Relaxed structures from a DFT study of an extra He atom in amorphous Ti37Al27C36

They can include metastable forms, forms that only their symmetry keeps from distorting, and reference structures, such as a clean host or a free molecule. Many lattices were held, and may come from another functional. Learned potentials proposed many of the starting structures, and made any amorphous part.

A cell of the glass with one added He atom (30 Al, 40 C, 1 He and 40 Ti atoms), relaxed in r2SCAN:
111
Lattice="11.2865 0.076 -0.1078 0.0751 11.1126 0.0638 -0.1044 0.0649 10.8659" pbc="T T T"
C 4.115 8.336 0.068
Ti 2.187 9.245 0.1
Ti 1.325 2.499 0.199
C 1.073 4.662 0.218
C 6.526 9.634 0.417
Ti 9.375 1.389 0.49
Ti 6.575 5.022 0.575
Al 3.381 6.65 0.599
Ti 6.462 0.548 0.729
C 10.015 10.574 0.653
Ti 10.414 4.315 0.785
Al 3.345 0.582 1.04
Ti 10.681 8.604 1.024
C 1.302 7.541 1.065
C 11.01 2.288 1.446
C 7.055 6.77 1.487
Al 7.616 8.61 1.724
Ti 4.586 9.241 1.898
Ti 0.61 11.092 1.911
C 8.19 1.288 2.147
Al 3.376 3.102 2.063
C 2.672 10.097 2.094
Al 8.043 3.338 2.224
He 5.11 5.168 2.228
Ti 1.388 5.746 2.18
Al 8.782 6.068 2.202
C 3.209 6.49 2.559
Ti 9.142 10.495 2.648
Al 0.999 2.908 2.929
C 10.944 9.328 2.941
Ti 1.826 8.394 2.998
Al 5.013 1.173 3.083
C 4.039 7.498 3.111
Ti 10.069 1.784 3.308
Ti 5.628 3.755 3.41
Ti 6.268 7.112 3.598
C 0.74 0.819 3.686
Ti 10.188 4.677 3.983
Al 10.581 7.65 3.954
Ti 2.704 11.101 4.023
Ti 7.523 1.504 4.15
C 1.029 6.489 4.165
C 8.912 6.467 4.18
Al 6.174 10.111 4.201
C 8.78 3.226 4.295
C 9.121 0.143 4.533
Ti 3.561 5.88 4.532
Al 3.269 3.036 4.625
C 5.73 5.422 4.704
Ti 11.179 10.291 4.762
Ti 4.049 8.59 4.981
C 1.989 9.369 4.996
Al 1.218 4.727 5.181
Ti 7.71 4.978 5.203
C 6.204 8.357 5.271
Al 0.838 1.769 5.367
Ti 8.218 8.244 5.584
C 4.525 10.47 5.586
C 2.744 1.452 5.777
Ti 1.431 7.621 5.905
Ti 4.907 1.28 5.976
C 10.506 8.282 5.951
Al 5.243 4.072 6.078
C 10.742 4.711 6.072
Ti 9.812 2.796 6.239
Al 9.834 6.413 6.156
Al 8.327 0.108 6.325
C 3.572 7.074 6.296
Ti 5.721 6.753 6.49
Ti 2.698 10.499 6.743
C 7.95 6.467 6.817
Al 7.224 2.644 6.965
Ti 5.998 9.659 6.957
C 2.948 1.444 7.197
Al 2.942 5.383 7.168
Al -0.056 0.454 7.41
C 8.061 9.568 7.442
Ti 10.055 9.274 7.713
Al 4.059 2.946 8.041
Al 0.191 5.082 7.981
Al 1.354 2.731 8.098
Ti 8.219 4.988 8.304
Ti 3.639 7.748 8.335
Al 7.542 7.78 8.325
C 1.598 6.517 8.409
C 5.6 8.203 8.433
Al 1.293 8.637 8.351
Al 9.047 1.235 8.551
Al 5.967 0.966 8.73
C 2.917 9.724 8.774
Al 5.357 5.171 8.896
Ti 2.752 0.728 9.227
Al 10.31 3.292 9.245
C 10.006 5.357 9.384
C 2.738 2.829 9.631
C 7.095 6.004 9.618
C 11.244 8.946 9.613
Ti 2.554 4.814 9.719
C 10.009 8.27 9.83
Ti 4.839 9.895 9.758
C 7.654 0.927 9.936
Al 11.172 10.972 9.946
Al 7.343 2.942 10.006
Ti 0.393 6.63 10.204
Ti 8.293 9.931 10.197
C 4.615 0.777 10.32
Ti 8.765 6.811 10.525
Ti 4.498 2.888 10.623
Ti 5.942 7.665 10.586
C 4.429 5.168 10.726
C 1.486 0.395 10.832

A cell of the glass after its guest was taken out (30 Al, 40 C and 40 Ti atoms), relaxed in r2SCAN:
110
Lattice="11.2865 0.076 -0.1078 0.0751 11.1126 0.0638 -0.1044 0.0649 10.8659" pbc="T T T"
Ti 1.234 2.419 0.091
C 4.436 4.978 0.095
Ti 2.182 9.231 0.082
C 1.03 4.624 0.229
C 6.498 9.589 0.413
Ti 9.391 1.359 0.469
Al 3.286 6.672 0.615
Ti 6.471 0.503 0.745
C 10.029 10.548 0.653
Ti 10.419 4.283 0.832
Ti 6.458 4.981 0.785
Al 3.325 0.547 1.039
Ti 10.671 8.581 1.015
C 1.306 7.509 1.059
C 11.055 2.272 1.435
C 7.012 6.766 1.536
Al 7.609 8.609 1.741
Ti 4.569 9.129 1.853
Ti 0.634 11.074 1.888
Al 3.812 4.289 2.017
C 8.218 1.237 2.118
Al 8.076 3.281 2.131
C 2.684 10.054 2.07
Ti 1.28 5.735 2.219
Al 8.767 6.066 2.224
C 3.234 6.278 2.552
Ti 9.19 10.493 2.642
Al 1.198 2.85 2.801
Al 4.934 1.407 2.936
C 10.98 9.325 2.935
Ti 1.805 8.396 2.989
C 4.015 7.406 3.07
Ti 10.117 1.833 3.295
C 0.805 0.861 3.639
Ti 5.901 3.753 3.632
Ti 6.244 7.063 3.588
Ti 10.129 4.631 3.983
Al 10.569 7.674 3.96
Ti 2.764 11.083 3.986
Ti 7.541 1.416 4.08
Al 6.059 10.154 4.138
C 8.545 3.262 4.229
C 0.998 6.505 4.169
C 8.91 6.509 4.197
C 9.19 0.199 4.54
Al 3.35 3.024 4.492
Ti 3.66 5.81 4.534
Ti 11.235 10.315 4.737
C 5.796 5.432 4.822
Ti 4.042 8.552 4.946
C 2.01 9.363 4.974
Al 1.203 4.729 5.153
C 6.197 8.368 5.246
Al 0.867 1.809 5.317
Ti 7.773 5.071 5.314
Ti 8.21 8.259 5.579
C 4.499 10.467 5.561
C 2.76 1.515 5.765
Ti 4.894 1.291 5.912
Ti 1.45 7.612 5.891
C 10.523 8.326 5.958
C 10.68 4.699 6.059
Ti 9.808 2.731 6.188
Al 5.248 4.125 6.214
Al 9.872 6.464 6.185
Al 8.272 0.132 6.281
C 3.582 7.062 6.304
Ti 5.728 6.804 6.538
Ti 2.7 10.506 6.717
C 7.972 6.533 6.88
Ti 5.983 9.68 6.916
Al 7.237 2.644 6.959
C 2.949 1.462 7.188
Al 2.924 5.377 7.194
Al -0.01 0.481 7.387
C 8.055 9.618 7.425
Ti 10.058 9.344 7.699
Al 0.168 5.053 7.972
Al 1.361 2.728 8.075
Al 4.063 2.923 8.098
Ti 8.186 4.998 8.328
Al 7.565 7.857 8.346
Al 1.277 8.611 8.338
C 1.572 6.491 8.405
Ti 3.635 7.74 8.388
C 5.607 8.226 8.407
Al 9.037 1.178 8.535
Al 5.98 0.965 8.737
C 2.909 9.709 8.758
Al 5.29 5.108 9.054
Ti 2.748 0.698 9.209
Al 10.263 3.271 9.233
C 9.977 5.353 9.376
C 11.212 8.917 9.588
C 2.727 2.797 9.659
C 7.025 5.884 9.71
Ti 2.524 4.773 9.767
C 9.975 8.246 9.827
Ti 4.839 9.884 9.754
C 7.651 0.917 9.948
Al 11.158 10.947 9.923
Al 7.319 2.951 10.05
Ti 0.36 6.606 10.191
Ti 8.304 9.903 10.214
C 4.615 0.743 10.31
Ti 8.718 6.78 10.539
Ti 5.953 7.634 10.569
Ti 4.456 2.798 10.7
C 1.478 0.361 10.805
C 4 8.332 10.857

A cell of the glass after its guest was taken out (30 Al, 40 C and 40 Ti atoms), relaxed in r2SCAN:
110
Lattice="11.2865 0.076 -0.1078 0.0751 11.1126 0.0638 -0.1044 0.0649 10.8659" pbc="T T T"
C 1.581 0.387 0.033
C 4.472 4.95 0.107
Ti 2.197 9.187 0.06
C 1.05 4.642 0.209
Ti 1.412 2.55 0.264
C 6.502 9.579 0.324
Ti 9.437 1.391 0.576
Al 3.335 6.639 0.615
C 10.109 10.578 0.634
Ti 6.485 0.479 0.707
Ti 10.282 4.495 0.766
Ti 6.502 4.983 0.799
Al 3.376 0.483 1.038
C 1.362 7.442 1.046
Ti 10.736 8.53 0.961
C 6.952 6.791 1.515
Al 7.539 8.628 1.7
Ti 4.571 9.05 1.817
Al 3.928 4.254 2.045
Ti 0.732 10.868 1.976
C 8.167 1.064 2.129
C 10.211 2.959 2.095
C 2.705 9.997 2.072
Al 8.104 3.153 2.203
Ti 1.322 5.623 2.211
Al 8.748 6.164 2.205
C 3.304 6.204 2.542
Ti 9.249 10.341 2.539
Al 4.886 1.472 2.908
Al 0.868 2.788 2.879
C 11.074 9.212 2.885
Ti 1.862 8.29 2.981
C 4.037 7.362 3.076
C 0.737 0.807 3.635
Ti 9.967 1.562 3.632
Ti 6.285 7.073 3.608
Ti 6.022 3.65 3.838
Ti 10.032 4.437 3.82
Al 10.634 7.546 3.87
Ti 7.444 1.079 3.993
Ti 2.794 11.013 4.016
C 1.116 6.481 4.143
C 8.874 6.568 4.145
Al 5.868 10.122 4.064
C 8.288 3.116 4.427
Al 3.308 3.046 4.537
Ti 3.665 5.78 4.549
C 9.065 10.785 4.529
Ti 11.24 10.127 4.742
C 5.82 5.446 4.857
Ti 4.034 8.515 4.967
C 2.032 9.316 4.991
Al 1.098 4.694 5.097
C 6.251 8.423 5.215
Ti 7.821 5.152 5.325
Ti 8.343 8.808 5.253
Al 0.838 1.707 5.365
C 4.476 10.467 5.586
C 2.728 1.526 5.77
C 10.553 8.351 5.842
Ti 4.838 1.305 5.916
Ti 1.455 7.566 5.896
C 10.565 4.895 6
Al 9.697 6.624 6.112
Al 8.716 0.194 6.327
Al 7.347 2.576 6.322
C 3.616 7.029 6.317
Ti 10.055 2.974 6.403
Al 5.347 4.178 6.36
Ti 5.804 6.862 6.527
Ti 2.686 10.515 6.737
Ti 6.069 9.776 6.861
C 7.918 6.449 6.967
C 2.94 1.473 7.198
Al 2.9 5.36 7.178
Al 11.18 0.525 7.348
C 8.139 9.675 7.346
Ti 10.099 9.209 7.681
Al 0.065 5.145 7.906
Al 1.342 2.738 7.999
Al 3.992 2.955 8.107
Al 7.609 7.918 8.251
C 5.657 8.323 8.343
Al 1.323 8.601 8.332
Ti 8.134 4.9 8.39
C 1.57 6.46 8.363
Ti 3.69 7.752 8.373
Al 8.873 1.611 8.515
Al 5.997 1.107 8.718
C 2.912 9.73 8.761
Al 5.27 5.138 9.062
Ti 2.706 0.718 9.243
Al 10.419 3.364 9.348
C 9.959 5.383 9.376
C 2.647 2.804 9.655
Ti 2.541 4.79 9.742
C 7.017 5.884 9.711
C 0.005 8.844 9.713
Ti 4.849 9.924 9.714
C 10.025 8.277 9.79
Al 11.225 10.966 9.949
C 7.709 0.966 9.974
Ti 0.398 6.598 10.174
Ti 8.376 9.953 10.204
C 4.62 0.768 10.266
Al 7.317 2.959 10.261
Ti 8.728 6.822 10.469
Ti 5.977 7.641 10.486
Ti 4.463 2.809 10.701
C 4.02 8.296 10.79

A cell of the glass with one added He atom (30 Al, 40 C, 1 He and 40 Ti atoms), relaxed in r2SCAN:
111
Lattice="11.2865 0.076 -0.1078 0.0751 11.1126 0.0638 -0.1044 0.0649 10.8659" pbc="T T T"
C 1.586 0.396 0.031
Ti 2.194 9.26 0.079
C 1.189 4.73 0.196
Ti 1.436 2.615 0.254
Ti 6.848 4.822 0.339
C 6.511 9.484 0.312
Ti 9.307 1.395 0.531
Al 3.301 6.691 0.502
C 10.054 10.607 0.627
Ti 6.473 0.402 0.676
Ti 10.485 4.528 0.72
Ti 10.721 8.539 0.985
Al 3.373 0.594 1.086
C 1.364 7.514 1.059
Al 7.627 8.43 1.546
C 6.898 6.514 1.565
Ti 4.619 9.204 1.84
C 10.451 2.844 1.891
Ti 0.644 10.909 1.97
C 8.032 1.29 2.124
Al 6.073 2.681 2.066
Al 8.828 6.086 2.144
C 2.696 10.097 2.111
Al 3.364 2.958 2.198
Ti 5.084 5.281 2.226
Ti 1.449 5.708 2.185
Al 8.466 3.376 2.277
C 3.373 6.422 2.471
Ti 9.118 10.367 2.519
C 10.984 9.216 2.908
Al 0.928 2.737 2.958
Ti 1.895 8.369 2.994
C 4.134 7.524 3.084
Al 5.005 0.708 3.452
Ti 9.96 1.531 3.533
Ti 6.385 7.209 3.604
C 0.622 0.745 3.721
Ti 10.22 4.471 3.878
Al 10.675 7.51 3.877
Al 6.789 9.898 3.905
Ti 7.426 1.474 4.14
C 8.958 6.426 4.121
C 1.223 6.531 4.115
Ti 2.615 11.125 4.096
C 8.727 3.134 4.373
C 5.718 5.469 4.498
Ti 3.575 5.988 4.518
C 8.766 10.763 4.486
Al 3.214 3 4.691
Ti 11.15 10.092 4.749
Ti 4.116 8.689 4.936
Ti 7.657 4.931 5.035
C 1.991 9.381 5.015
Al 1.251 4.759 5.062
C 6.274 8.475 5.261
Al 0.683 1.725 5.423
Ti 8.344 8.326 5.54
C 4.468 10.567 5.663
Al 5.234 4.061 5.817
C 2.578 1.511 5.872
Ti 1.492 7.617 5.924
C 10.565 8.197 5.897
C 10.853 4.684 6
Al 9.819 6.323 6.023
Ti 4.752 1.305 6.172
Ti 9.743 2.92 6.343
C 3.642 7.162 6.275
Ti 5.741 6.796 6.416
Al 8.658 11.207 6.39
C 7.972 6.444 6.74
Al 7.111 2.58 6.772
Ti 2.639 10.521 6.793
Ti 6.061 9.724 6.91
Al 3.013 5.424 7.105
C 2.857 1.509 7.282
Al 11.03 0.564 7.357
C 8.133 9.574 7.461
Ti 10.113 9.148 7.714
Al 0.255 5.11 7.895
Al 1.383 2.737 8.141
Al 4.07 3.038 8.084
Ti 8.259 4.98 8.116
Al 7.548 7.764 8.24
C 1.659 6.532 8.29
Al 1.347 8.654 8.341
Ti 3.678 7.78 8.357
C 5.637 8.258 8.357
Al 8.834 1.541 8.573
Al 6.026 1.126 8.835
C 2.928 9.771 8.788
Al 5.338 5.216 8.869
Ti 2.789 0.763 9.288
Al 10.421 3.347 9.265
C 10.073 5.389 9.275
C 7.149 5.951 9.488
C 2.736 2.863 9.678
Ti 2.627 4.852 9.661
C 0.058 8.895 9.741
Ti 4.88 9.902 9.694
C 10.1 8.293 9.796
C 7.691 0.853 9.981
Al 11.212 11.004 9.963
He 7.482 3.41 10.095
Ti 0.49 6.656 10.136
Ti 8.339 9.882 10.128
C 4.641 0.785 10.352
Ti 8.855 6.783 10.354
Ti 5.912 7.539 10.504
Ti 4.489 2.934 10.714
C 4.559 5.195 10.815
C 4.012 8.399 10.836

A cell of the glass after its guest was taken out (30 Al, 40 C and 40 Ti atoms), relaxed in r2SCAN:
110
Lattice="11.2865 0.076 -0.1078 0.0751 11.1126 0.0638 -0.1044 0.0649 10.8659" pbc="T T T"
C 1.59 0.391 0.032
Ti 2.192 9.257 0.081
C 1.192 4.73 0.197
Ti 1.426 2.614 0.256
Ti 6.887 4.808 0.346
C 6.507 9.469 0.305
Ti 9.264 1.426 0.513
Al 3.318 6.68 0.5
C 10.039 10.627 0.615
Ti 6.464 0.387 0.665
Ti 10.473 4.527 0.709
Ti 10.719 8.554 0.979
Al 3.37 0.59 1.086
C 1.364 7.515 1.067
Al 7.634 8.436 1.543
C 6.914 6.507 1.563
Ti 4.619 9.202 1.837
C 10.468 2.831 1.872
Al 6.114 2.66 2.034
Ti 0.631 10.92 1.965
C 8.013 1.304 2.12
Al 8.841 6.099 2.149
C 2.697 10.098 2.112
Al 3.374 2.948 2.192
Ti 5.111 5.255 2.229
Ti 1.447 5.716 2.177
Al 8.482 3.392 2.268
C 3.392 6.401 2.463
Ti 9.112 10.387 2.522
C 10.973 9.224 2.909
Al 0.933 2.739 2.964
Ti 1.889 8.379 2.993
C 4.131 7.523 3.074
Al 5.001 0.715 3.429
Ti 9.961 1.538 3.519
Ti 6.387 7.211 3.598
C 0.614 0.746 3.73
Ti 10.224 4.486 3.883
Al 10.675 7.518 3.888
Al 6.791 9.901 3.92
Ti 7.424 1.481 4.149
C 8.966 6.429 4.126
C 1.224 6.534 4.111
Ti 2.604 11.129 4.097
C 8.731 3.145 4.36
C 5.723 5.473 4.487
Ti 3.572 5.988 4.506
C 8.767 10.79 4.496
Al 3.194 2.985 4.684
Ti 11.142 10.093 4.751
Ti 4.12 8.683 4.933
C 1.99 9.38 5.013
Al 1.257 4.761 5.059
Ti 7.659 4.944 5.053
C 6.277 8.464 5.266
Al 0.662 1.714 5.439
Ti 8.341 8.296 5.559
C 4.463 10.542 5.705
Al 5.215 4.046 5.765
C 2.561 1.498 5.87
Ti 1.494 7.619 5.919
C 10.565 8.196 5.905
C 10.865 4.681 5.998
Al 9.825 6.315 6.04
Ti 4.737 1.293 6.167
Ti 9.707 2.94 6.327
C 3.646 7.158 6.269
Al 8.545 0.102 6.354
Ti 5.741 6.775 6.414
C 7.972 6.417 6.747
Al 7.065 2.615 6.768
Ti 2.643 10.51 6.796
Ti 6.059 9.702 6.918
Al 3.028 5.421 7.1
C 2.843 1.498 7.281
Al 10.951 0.623 7.399
C 8.134 9.562 7.476
Ti 10.124 9.166 7.715
Al 0.275 5.112 7.89
Al 4.055 3.032 8.066
Al 1.382 2.734 8.152
Ti 8.291 4.933 8.161
Al 7.557 7.74 8.241
C 1.678 6.53 8.292
Al 1.355 8.646 8.338
Ti 3.682 7.773 8.362
C 5.646 8.232 8.364
Al 8.709 1.723 8.589
Al 6.005 1.15 8.832
C 2.93 9.767 8.791
Al 5.392 5.152 8.877
Ti 2.788 0.757 9.292
Al 10.43 3.365 9.268
C 10.103 5.415 9.268
C 7.185 5.938 9.505
C 2.744 2.859 9.68
Ti 2.638 4.846 9.662
C 0.071 8.891 9.741
Ti 4.882 9.894 9.692
C 10.11 8.297 9.791
C 7.669 0.85 9.97
Al 11.213 11.002 9.964
Ti 0.503 6.656 10.133
Ti 8.347 9.891 10.116
C 4.64 0.776 10.352
Ti 8.87 6.79 10.363
Ti 5.917 7.526 10.499
Ti 4.505 2.935 10.7
C 4.585 5.185 10.806
C 4.016 8.393 10.834

A cell of the glass with one added He atom (30 Al, 40 C, 1 He and 40 Ti atoms), relaxed in r2SCAN:
111
Lattice="11.2865 0.076 -0.1078 0.0751 11.1126 0.0638 -0.1044 0.0649 10.8659" pbc="T T T"
C 1.584 0.329 -0.005
C 4.663 5.1 -0.014
Ti 2.175 9.237 0.096
Ti 1.296 2.509 0.225
C 1.056 4.641 0.201
Ti 6.908 4.872 0.339
C 6.512 9.489 0.39
Ti 9.352 1.347 0.533
Al 3.218 6.67 0.535
Ti 6.52 0.378 0.652
C 10.018 10.534 0.674
Ti 10.379 4.306 0.809
Ti 10.694 8.55 1.032
Al 3.296 0.594 1.055
C 1.313 7.494 1.101
C 10.959 2.282 1.499
C 6.89 6.543 1.588
Al 7.654 8.413 1.608
Ti 4.598 9.094 1.843
Ti 0.596 11.045 1.923
He 5.643 1.355 2.09
Ti 5.023 5.362 2.1
C 2.758 10.087 2.119
C 8.13 1.209 2.191
Al 3.409 3.012 2.216
Ti 1.367 5.675 2.214
Al 8.77 6.018 2.157
Al 7.964 3.237 2.334
C 3.296 6.342 2.52
Ti 9.086 10.393 2.653
C 10.967 9.271 2.941
Al 0.992 2.877 2.96
Ti 1.821 8.387 3.008
C 4.086 7.449 3.113
Ti 10.073 1.681 3.368
Ti 6.319 7.203 3.644
C 0.746 0.777 3.712
Al 5.583 3.299 3.801
Al 10.584 7.589 3.942
Ti 10.129 4.606 3.967
Ti 2.728 11.096 4.038
C 8.894 6.42 4.149
C 1.092 6.518 4.138
Al 6.021 10.209 4.172
Ti 7.577 1.369 4.253
C 8.781 3.131 4.37
C 5.687 5.332 4.502
Ti 3.545 5.901 4.562
C 9.177 11.089 4.597
Al 3.141 3.071 4.793
Ti 11.172 10.208 4.758
Ti 4.045 8.591 4.974
C 2.002 9.379 5.001
Al 1.175 4.773 5.146
Ti 7.63 4.945 5.147
C 6.19 8.431 5.293
Al 0.795 1.708 5.415
Ti 8.22 8.287 5.562
C 4.509 10.518 5.591
C 2.702 1.442 5.829
Ti 1.442 7.617 5.928
C 10.512 8.225 5.929
Ti 4.876 1.311 6.004
C 10.757 4.716 6.059
Al 9.776 6.373 6.115
Al 5.217 4.193 6.207
Ti 9.826 2.846 6.321
C 3.576 7.114 6.323
Al 8.56 11.156 6.447
Ti 5.684 6.808 6.503
C 7.904 6.433 6.755
Ti 2.683 10.495 6.757
Al 7.206 2.589 6.918
Ti 6.017 9.689 6.963
C 2.938 1.432 7.245
Al 2.928 5.411 7.177
Al -0.068 0.363 7.421
C 8.085 9.526 7.472
Ti 10.065 9.143 7.73
Al 0.21 5.08 7.953
Al 1.337 2.682 8.15
Al 4.03 2.948 8.092
Ti 8.233 4.939 8.232
Al 7.522 7.733 8.277
Al 1.307 8.658 8.348
C 1.609 6.509 8.368
Ti 3.626 7.734 8.436
C 5.598 8.222 8.413
Al 9.094 1.191 8.585
Al 5.921 0.919 8.733
C 2.925 9.727 8.791
Al 5.333 5.161 8.921
Ti 2.773 0.7 9.258
Al 10.32 3.298 9.266
C 10.042 5.362 9.322
C 7.14 6.031 9.518
C 2.745 2.809 9.689
Ti 2.568 4.792 9.732
C 10.086 8.255 9.84
C 0.027 8.868 9.763
Ti 4.859 9.838 9.758
C 7.663 0.821 9.906
Al 7.328 2.809 9.869
Al 11.182 10.969 9.97
Ti 0.441 6.601 10.202
Ti 8.37 9.841 10.183
C 4.633 0.741 10.422
Ti 8.867 6.766 10.422
Ti 5.897 7.519 10.549
Ti 4.523 2.887 10.667
C 3.966 8.34 10.847

A cell of the glass after its guest was taken out (30 Al, 40 C and 40 Ti atoms), relaxed in r2SCAN:
110
Lattice="11.2865 0.076 -0.1078 0.0751 11.1126 0.0638 -0.1044 0.0649 10.8659" pbc="T T T"
C 1.607 0.33 0.01
C 4.674 5.102 -0.011
Ti 2.183 9.241 0.097
Ti 1.317 2.504 0.235
C 1.069 4.643 0.213
Ti 6.905 4.877 0.334
C 6.51 9.513 0.416
Ti 9.354 1.345 0.525
Al 3.227 6.669 0.541
Ti 6.494 0.417 0.713
C 10.028 10.539 0.671
Ti 10.384 4.298 0.811
Ti 10.7 8.558 1.026
Al 3.369 0.576 1.075
C 1.315 7.494 1.102
C 10.969 2.282 1.498
C 6.886 6.552 1.587
Al 7.653 8.416 1.616
Ti 4.595 9.094 1.848
Ti 0.608 11.053 1.923
Ti 5.024 5.346 2.115
C 2.753 10.084 2.122
C 8.116 1.201 2.177
Al 3.448 2.944 2.229
Ti 1.36 5.681 2.21
Al 8.765 6.011 2.151
Al 7.944 3.227 2.306
C 3.296 6.327 2.521
Ti 9.102 10.385 2.644
C 10.969 9.271 2.941
Al 1.004 2.868 2.961
Ti 1.818 8.389 3.008
C 4.077 7.446 3.109
Ti 10.064 1.688 3.356
Ti 6.309 7.199 3.643
C 0.744 0.777 3.715
Al 5.578 3.221 3.758
Al 10.581 7.587 3.943
Ti 10.124 4.602 3.96
Ti 2.728 11.095 4.041
C 8.892 6.412 4.144
C 1.093 6.524 4.139
Al 5.979 10.246 4.147
Ti 7.562 1.353 4.224
C 8.769 3.128 4.351
C 5.673 5.318 4.48
Ti 3.531 5.913 4.565
C 9.166 11.083 4.585
Al 3.135 3.078 4.794
Ti 11.167 10.207 4.76
Ti 4.043 8.593 4.969
C 1.998 9.382 5.005
Al 1.172 4.779 5.14
Ti 7.614 4.934 5.13
C 6.186 8.438 5.285
Al 0.783 1.704 5.417
Ti 8.213 8.289 5.554
C 4.498 10.52 5.593
C 2.689 1.454 5.841
Ti 1.441 7.618 5.932
C 10.505 8.221 5.929
Ti 4.861 1.316 6.01
C 10.759 4.708 6.054
Al 9.767 6.363 6.108
Al 5.205 4.185 6.175
Ti 9.804 2.844 6.308
C 3.574 7.127 6.329
Al 8.557 11.159 6.438
Ti 5.679 6.807 6.501
C 7.897 6.427 6.749
Ti 2.68 10.498 6.762
Al 7.191 2.591 6.914
Ti 6.012 9.69 6.957
Al 2.939 5.418 7.182
Al 11.206 0.447 7.316
C 2.936 1.438 7.256
C 8.083 9.527 7.462
Ti 10.06 9.142 7.729
Al 0.213 5.077 7.95
Al 4.048 2.949 8.099
Al 1.348 2.679 8.167
Ti 8.235 4.936 8.23
Al 7.522 7.735 8.272
C 1.609 6.509 8.367
C 5.603 8.229 8.416
Al 1.308 8.657 8.35
Ti 3.63 7.741 8.45
Al 9.08 1.198 8.586
Al 5.942 0.913 8.736
C 2.926 9.732 8.796
Al 5.334 5.166 8.919
Ti 2.784 0.706 9.271
Al 10.328 3.294 9.265
C 10.047 5.358 9.325
C 7.142 6.034 9.513
C 2.761 2.815 9.7
Ti 2.576 4.793 9.738
C 10.089 8.258 9.838
C 0.028 8.874 9.762
Ti 4.867 9.849 9.777
C 7.66 0.827 9.93
Al 7.332 2.814 9.881
Al 11.196 10.979 9.97
Ti 0.447 6.6 10.203
Ti 8.351 9.857 10.2
C 4.648 0.748 10.399
Ti 8.869 6.773 10.417
Ti 5.907 7.524 10.549
Ti 4.538 2.888 10.687
C 3.972 8.338 10.846

A cell of the glass with one added He atom (30 Al, 40 C, 1 He and 40 Ti atoms), relaxed in r2SCAN:
111
Lattice="11.2865 0.076 -0.1078 0.0751 11.1126 0.0638 -0.1044 0.0649 10.8659" pbc="T T T"
C 1.554 0.398 0.066
Ti 2.18 9.232 0.094
C 1.093 4.704 0.182
Ti 1.357 2.614 0.259
Ti 6.897 4.891 0.344
C 6.502 9.496 0.363
Al 3.223 6.677 0.497
Ti 9.365 1.364 0.604
Ti 6.514 0.375 0.67
Ti 10.328 4.477 0.682
C 10.055 10.559 0.709
Ti 10.718 8.527 1.027
Al 3.294 0.609 1.088
C 1.331 7.49 1.075
C 6.867 6.548 1.587
Al 7.608 8.43 1.61
Ti 4.601 9.107 1.844
C 10.4 2.847 1.929
He 5.648 1.463 2.006
Ti 0.661 10.865 2.01
Ti 5.008 5.384 2.096
C 2.751 10.072 2.123
C 8.088 1.135 2.206
Al 3.355 3.046 2.233
Ti 1.383 5.66 2.187
Al 8.744 6.043 2.155
Al 8.152 3.195 2.288
C 3.294 6.38 2.495
Ti 9.1 10.332 2.633
C 10.999 9.207 2.946
Al 0.929 2.783 2.982
Ti 1.879 8.321 3.012
C 4.1 7.458 3.116
Ti 10.048 1.54 3.543
Ti 6.317 7.209 3.638
C 0.748 0.745 3.7
Al 5.599 3.298 3.765
Ti 10.123 4.43 3.826
Al 10.636 7.508 3.909
C 8.926 6.384 4.115
C 1.18 6.522 4.132
Al 5.97 10.207 4.14
Ti 2.771 11.051 4.063
Ti 7.542 1.308 4.227
C 8.728 3.06 4.418
C 5.7 5.319 4.487
Ti 3.551 5.895 4.543
C 9.086 10.91 4.594
Al 3.163 3.073 4.812
Ti 11.172 10.11 4.795
Ti 4.05 8.583 4.995
C 2.02 9.359 5.022
Al 1.151 4.748 5.055
Ti 7.652 4.92 5.112
C 6.207 8.44 5.282
Al 0.812 1.639 5.438
Ti 8.255 8.376 5.501
C 4.516 10.513 5.614
C 2.713 1.454 5.849
Ti 1.464 7.576 5.935
C 10.532 8.191 5.911
Ti 4.884 1.314 6.025
C 10.762 4.714 5.999
Al 9.746 6.352 6.039
Al 5.246 4.167 6.192
C 3.589 7.08 6.314
Ti 9.908 2.878 6.361
Ti 5.71 6.795 6.472
Al 8.631 11.154 6.462
C 7.894 6.42 6.727
Ti 2.704 10.506 6.782
Al 7.242 2.572 6.901
Ti 6.03 9.693 6.953
Al 2.925 5.385 7.146
C 2.957 1.431 7.269
Al -0.067 0.327 7.45
C 8.098 9.529 7.474
Ti 10.062 9.09 7.733
Al 0.18 5.09 7.905
Al 1.331 2.686 8.122
Al 4.015 2.963 8.108
Ti 8.215 4.957 8.235
Al 7.516 7.73 8.241
C 1.593 6.507 8.304
Al 1.31 8.689 8.332
Ti 3.627 7.738 8.407
C 5.594 8.232 8.394
Al 9.104 1.213 8.602
Al 5.937 0.956 8.757
C 2.917 9.748 8.801
Al 5.324 5.175 8.912
Ti 2.742 0.72 9.29
Al 10.335 3.313 9.275
C 10.025 5.391 9.28
C 7.129 6.048 9.509
C 2.699 2.823 9.705
Ti 2.577 4.819 9.689
Ti 4.845 9.865 9.742
C 10.098 8.286 9.831
C 0.046 8.891 9.762
Al 7.357 2.831 9.903
C 7.698 0.839 9.953
Al 11.195 10.987 10.021
Ti 0.453 6.636 10.151
Ti 8.368 9.841 10.186
C 4.621 0.767 10.422
Ti 8.842 6.827 10.398
Ti 5.894 7.549 10.528
Ti 4.519 2.922 10.671
C 4.563 5.175 10.845
C 3.975 8.357 10.839
